Calculated properties

We ran DFT (r2SCAN) on Mg3WRh4 (space group I4/mmm) and found that its energy of formation is -0.47 eV per atom.